First-principles data

Formula & System & Theory & Remark & Energy relative to adsorbed H [eV] \\
\hline
subsurface H interstitial in Si-terminated RhSi(011) with the MnP structure & b shortest, c longest (b < a < c), H layer of 10.1 nm⁻², 8 per cell, least tightly bound atom in the most stable site between 2.15 and 4.3 Å below the surface, with the others still on the surface & r²SCAN+rVV10 on rescaled rev-vdW-DF2 geometries & the same calculation in rev-vdW-DF2 missed its lab check on pure metals & 1.23 \\
subsurface H interstitial in Mo(100) & least strongly bound atom of the H adlayer (10.1 nm⁻², 8 per cell), lowest-energy site at a depth of up to 2.15 Å, other adatoms remaining on the surface & RPBE on rescaled rev-vdW-DF2 geometries & the same calculation in rev-vdW-DF2 missed its lab check on pure metals & 0.82 \\